Simulation summary

Compound; Case; Theory; Remark; Result
a-Hf2Si2O5N2; reaction Hf-N + NH3 → Hf-NH2 + H-N of one molecule with one Hf-N bond, one site selected for low TS energy, d(Hf–N) = 2.06 Å, attacked Hf with 3 O and 2 N neighbors, leaving N with 4 Hf, ∠Hf–N–Hf = 94°, 103°, 136° from the attacked bond; rev-vdW-DF2 on r²SCAN+rVV10 geometries; "barely checked against measurements; a learned potential made the glass; other bonds change too; probably about 0.2 eV too low, to judge by coupled cluster on molecules; the search is unsure in glasses with a metal; the attacked bond doesn't fully break"; "E(TS) − E(free molecule) − E(empty glass) 0.17 eV; E_act with respect to the molecule's most favorable state next to the bond 1.42 eV"
interstitial O in amorphous In-Ga oxide (In:Ga = 1:1); at a site where it rests at charge 0 as a peroxide ion, with O bonded to Ga at 1.97 Å, In at 2.23 Å, In at 2.53 Å, and O bonded to Ga at 1.85 Å, In at 2.34 Å; HSE06 (relaxed in HSE06); "a learned potential made the glass; not checked against measurements, and a related check on crystals missed; one site in one model"; "(−/0) acceptor level below the conduction band 0.56 eV; (2−/−) double acceptor level below the conduction band 1.76 eV; (2−/0) transition level above the valence band 1.49 eV; (−/0) acceptor level above the valence band 2.09 eV; (2−/−) double acceptor level above the valence band 0.89 eV"
polar orthorhombic (Pca21) HfO2 with Cd on 9.38% of the cation sites and compensating vacancies on 4.69% of the O sites; stress-free, one quasi-random Hf29Cd3O61 cell, single domain, axis 1 the long one and 3 along the polarization as counted from fluorite; DFT-HSE06; not checked against measurements; "second-order elastic constant C11 333 GPa; second-order elastic constant C22 372 GPa; second-order elastic constant C33 375 GPa; second-order elastic constant C23 130 GPa; second-order elastic constant C13 113 GPa; second-order elastic constant C12 138 GPa"
amorphous InGaZnO4; nearest metal to an H on metal at an O vacancy holding two H (charge +2); LAK ΔSCF on r²SCAN geometries; "not checked against measurements; a learned potential made the glass; without the cell's charged background, about 0.2 eV higher per unit of positive charge; some sites include a lasting rearrangement of the glass"; "mean Ga 2p core-level binding-energy shift over 6 Ga sites (relative to the Ga mean in the defect-free film) 0.36 eV; minimum Ga 2p core-level binding-energy shift over 6 Ga sites (relative to the Ga mean in the defect-free film) 0.13 eV; XPS binding-energy shift of Ga 2p from the gallium average in the defect-free film (highest value among 6 sites where the probed atom is Ga) 0.67 eV; mean Zn 2p core-level binding-energy shift over 5 Zn sites (relative to the Zn mean in the defect-free film) 0.57 eV; minimum Zn 2p core-level binding-energy shift over 5 Zn sites (relative to the Zn mean in the defect-free film) 0.16 eV; XPS binding-energy shift of Zn 2p from the zinc average in the defect-free film (highest value among 5 sites where the probed atom is Zn) 1.32 eV"